Simulation summary

When monoclinic Cs2NbO3F (Cm, No. 8) is calculated with hybrid DFT (HSE06), the calculated E_gap is 3.73 eV.